Task: estimate the MACE-MPA-0 (machine-learned potential) result for monoclinic C2GeSi3 (space group No. 4).
Answer: volume 13.4 Å³/atom